Calculated properties

Calculations on valence-band holes in strontium bismuth oxide Sr₂Bi₂O₅ [Pnma] with r²SCAN + SOC yield a S at carrier concentration 1e+18 cm⁻³ and T = 900 K of 763 uV/K, a S at carrier concentration 1e+19 cm⁻³ and T = 900 K of 565 uV/K, a S at carrier concentration 1e+20 cm⁻³ and T = 900 K of 367 uV/K and a S at carrier concentration 1e+21 cm⁻³ and T = 900 K of 172 uV/K.